Within PBEsol+DMFT at 600 K with a fixed double counting, Ti3N2 (space group R-3c) is found to have a magnetic ions' share of the states at the poorer edge of the gap by DMFT, taken as 0 if there is no gap or a wide band sets it of 0.00 %. In2Ge3Sb2 (space group Pm) was studied in r2SCAN+rVV10, where its energy above competing phases equals 58 meV/atom, its cohesive energy equals 3.35 eV/atom and its states at Fermi level equals 0.03 per eV per atom.